Simulation summary

| Formula | Space group | Case | Functional | Slip vector magnitude [Å] |
|---|---|---|---|---|
| Pb | Fm3̄m, #225 | shear displacement of 1/2[11̄0] across the (111) slip plane | r2SCAN meta-GGA | 3.532 |